DFT results

mBEEF run on orthorhombic SnPbGe2 in Pmc21 finished: D(E) averaged from about 0.2 eV below to about 0.2 eV above EF = 0.063 states/eV per atom
HSE06 run on tetragonal LaY4Cd5 in P4/mmm finished: D(E) averaged from about 0.2 eV below to about 0.2 eV above EF = 0.626 states/eV per atom
PBEsol run on monoclinic SrCaN4 in C2, at 8 gigapascals finished: D(E) averaged from about 0.2 eV below to about 0.2 eV above EF = 0.388 states/eV per atom
PBEsol run on FeRh2In3 in P4/mmm (remark: not the ground state) finished: D(E) averaged from about 0.2 eV below to about 0.2 eV above EF = 0.797 states/eV per atom, electron spin polarization in an energy window around EF = -48.15 %, shear modulus (VRH average) = 49.81 GPa, Young's modulus E in the Hill approximation = 133.5 GPa, elastic constant C11 = 184.8 GPa, elastic constant C12 = 135.1 GPa